Computed values

compound & space group & case & theory & remark & energy of formation [eV] \\
\hline
MoSTe & Cm & neutral v_S defect (site 3 of 3), vs. pure elements, 27 atoms/cell & MACE-MPA-0 (machine-learned potential) & doubtful: it includes the strain energy of another functional's geometry & 3.00 \\
Sc₂Ge₂Te₅ & P-3m1 & neutral Oᵢ defect, vs. pure elements, 36 atoms/cell & PBE & doubtful: it includes the strain energy of another functional's geometry & -0.41 \\
α-gallium oxide & - & neutral Oᵢ defect, 40-atom simulation cell, Ga-rich chemical potentials & PBEsol & - & 6.06 \\
FeSi-type osmium monosilicide & P2₁3 & neutral v_Os defect, 32-atom simulation cell, Si-rich chemical potentials & PBE & - & 0.01 \\
ScZnSi & P-6m2 & neutral Zn interstitial, 36-atom cell, from the pure elements & r2SCAN & doubtful & 1.87 \\
low cristobalite (silica) & - & neutral Oᵢ defect, 24-atom simulation cell, O-rich chemical potentials & PBE & doubtful: it includes the strain energy of another functional's geometry & 1.96 \\
Ti₂TaNbAl₁₂ & Pmmm & neutral v_Al defect (site 1 of 6), vs. pure elements, 32 atoms/cell & r2SCAN & - & 2.57 \\
Li₆ZnCl₈ & Fm-3m & neutral Clᵢ defect, vs. pure elements, 30 atoms/cell & MACE-MPA-0+D3(BJ) (machine-learned potential) & - & 1.71 \\
A15 niobium-germanium & - & neutral v_Nb defect, 32-atom simulation cell, Nb-rich chemical potentials & PBEsol & - & 1.98 \\
fluorite-type PtGa₂ & - & neutral v_Ga defect, 24-atom simulation cell, Pt-rich chemical potentials & PBE & doubtful & 0.40 \\
Sb₄SeTe₅ & - & neutral Se_Te defect (site 2 of 3) in a sheet, vs. pure elements, 20 atoms/cell & PBE+SOC & doubtful: it includes the strain energy of another functional's geometry & -0.19 \\
InAlAsSb & R3m & neutral v_As defect, vs. pure elements, 28 atoms/cell & revTPSS & doubtful: it includes the strain energy of another functional's geometry & 1.23 \\
Co₃NiGeSi₃ & R3 & neutral v_Ge defect, vs. pure elements, 32 atoms/cell & PBEsol & - & 1.02 \\
NiTeSe & P3m1 & neutral v_Te defect, vs. pure elements, 27 atoms/cell & optB88-vdW & doubtful: it includes the strain energy of another functional's geometry & 1.09 \\
selenium (Se) & P3₁21 & neutral Liᵢ defect, in-plane strain: -1% biaxial, plane: (0001), cell size: 27 atoms, μ_i = μ_i(pure element) & r2SCAN & doubtful: it includes the strain energy of another functional's geometry & -0.49 \\
Mn₃Co₂Ni₇ & P2/m & neutral v_Ni defect (site 5 of 5), vs. pure elements, 24 atoms/cell & r2SCAN & - & 1.97 \\
corundum-type indium oxide & - & neutral v_O defect, 40-atom simulation cell, O-rich chemical potentials & PW91 & doubtful: it includes the strain energy of another functional's geometry & 3.62 \\
rock-salt PbSe & Fm-3m & neutral Se-on-Pb antisite, 32-atom cell, Se-rich & LDA & doubtful: it includes the strain energy of another functional's geometry & 1.42 \\
SnSi₃O₈ & Cmmm & neutral v_Si defect (site 2 of 2), vs. pure elements, 24 atoms/cell & PBEsol & doubtful: the cell isn't fully relaxed & 13.52 \\
Ti₂WAl₉ & P4/mmm & neutral v_Al defect (site 1 of 4), vs. pure elements, 24 atoms/cell & PBEsol & - & 1.01 \\
TiTa3Al2C2 & P3m1 & neutral Ti vacancy, 32-atom cell, from the pure elements & r2SCAN & doubtful & 4.85 \\
LiAlSn₂O₆ & R3 & neutral v_Sn defect (site 1 of 2), vs. pure elements, 40 atoms/cell & PBEsol & - & 9.96 \\
potassium lutetium tetrafluoride (KLuF₄) & R-3m & neutral K_Lu defect, vs. pure elements, 24 atoms/cell & PBEsol & doubtful & 12.83 \\
manganese sulfide (MnS) & R-3m & neutral Hᵢ defect, 28-atom simulation cell, Mn-rich chemical potentials & r²SCAN+rVV10 & doubtful: it includes the strain energy of another functional's geometry & 1.97 \\
WMo₃Se₂Te₆ & P3m1 & neutral v_Mo defect (site 1 of 3), vs. pure elements, 36 atoms/cell & rev-vdW-DF2 & - & 3.26 \\
FeCoNi₂B₄ & Pm & neutral Fe_Ni defect (site 2 of 2), vs. pure elements, 32 atoms/cell & r2SCAN & - & 0.18 \\
AlBN₂ & R3m & neutral v_Al defect, vs. pure elements, 28 atoms/cell & r2SCAN & - & 7.61 \\
AgAl6 & C2/m & neutral Ag vacancy, 28-atom cell, Al-rich & PBE & doubtful: it includes the strain energy of another functional's geometry & 0.65 \\
Si₆C₅Ge & Cm & neutral Si_C defect (site 5 of 5), vs. pure elements, 24 atoms/cell & PBEsol & doubtful: it includes the strain energy of another functional's geometry & 2.64 \\
TiMo₂CrB₄ & Amm2 & neutral v_Mo defect, vs. pure elements, 24 atoms/cell & r2SCAN & - & 3.95 \\
Nb₂MoSi₆ & C222 & neutral v_Nb defect, vs. pure elements, 36 atoms/cell & r2SCAN & - & 3.73 \\
SnGeO₄ & Pnc2 & neutral Ge_Sn defect, vs. pure elements, 24 atoms/cell & PBEsol & - & 0.20 \\